Calculated properties

When neutral antisite Sc on the Te sublattice (ScTe) (site 2 of 2) in Sc6Te3SeS2 (C2/m) (vs. pure elements, 36 atoms/cell) is calculated with r²SCAN+SOC (remark: doubtful: it includes the strain energy of another functional's geometry), the E_form is 5.0 eV. We ran r2SCAN meta-GGA on a Ta atom occupying a Ca lattice site (TaCa) in Ca2Pd3Ga (R-3m) (doped with 12.5% tantalum) and found that its unit-cell edge length a is 5.578 Å, its cell length c is 12.28 Å, its average distance from the impurity site to the 16 nearest atoms is 3.142 Å and its change in cell volume per atom is -1.916 %. We ran v2-sregTM on a (001) slab of TaCo2B4 (Immm) (6.2 Å thick film) and found that its density of states within about 0.2 eV of the Fermi energy is 0.678 states/eV per atom. When HfNbCSn (P63mc) is calculated with MACE-MPA-0 (machine-learned potential), the cell volume per atom is 17 Å³/atom. We ran HSE06 hybrid DFT on a (100) slab of CaAg3In (I4mm) (4.1 Å thick film) (remark: doubtful) and found that its density of states within about 0.2 eV of the Fermi energy is 0.407 states/eV per atom. When the neutral Ir vacancy (VIr) (site 2 of 2) in Ir2Ni (Pnma) (simulation box of 24 atoms) is calculated with GGA-PBEsol, the density of states within about 0.4 eV of the Fermi energy is 1.375 states/eV per atom. We ran r2SCAN meta-GGA on the neutral Pd vacancy (VPd) (site 2 of 4) in Pd9AuSn2 (P4/mmm) (vs. pure elements, 24 atoms/cell) and found that its E_form is 1.0 eV. When a (11-20) slab of KYO2 (P63/mmc) (3.4 Å thick film) is calculated with DFT-LDA, the electron affinity χ is 1.7 eV. We ran r²SCAN+D3(BJ) on Mo5Se8Te2 (Cm) and found that its ΔH_f is -0.7 eV per atom. We ran r2SCAN meta-GGA on a Cu atom occupying a Cd lattice site (CuCd) (site 3 of 4) in Cd4Zn2Se3Te3 (P3m1) (1 in every 12 substituted) and found that its unit-cell edge length a is 4.335 Å, its cell length c is 21.53 Å, its average distance from the impurity site to the 4 nearest atoms is 2.512 Å and its change in cell volume per atom is -2.030 %. We ran r2SCAN meta-GGA on a (11-20) slab of BaLaPd2P2 (P-3m1) (10.5 Å thick film) and found that its density of states within about 0.2 eV of the Fermi energy is 0.457 states/eV per atom. When WPt5Zn4 (P4/mmm) is calculated with HSE06 hybrid DFT, the calculated band-gap energy is 0.0 eV. When TaWSe3Te (P3m1) is calculated with HSE12s, the density of states within about 0.4 eV of the Fermi energy is 0.339 states/eV per atom. When a neutral Hf-on-Cr antisite in Hf2ZrCr2N5 (R-3m) (40-atom cell) is calculated with GGA-PBEsol, the density of states within about 0.4 eV of the Fermi energy is 0.331 states/eV per atom, the near-E_F spin polarization is -4.75 %, the total magnetic moment per cell is 15.41 μB and the largest local magnetic moment (spin contribution) is 2.131 μB. We ran GGA-PBEsol on Fe3Pt2Pd (P4/mmm) and found that its total magnetic moment per atom is 1.6 μ_B/atom. We ran r2SCAN meta-GGA on neutral antisite Ga on the Cu sublattice (GaCu) in Pt2CuGa (I4/mmm) (simulation box of 32 atoms) and found that its density of states within about 0.4 eV of the Fermi energy is 0.234 states/eV per atom.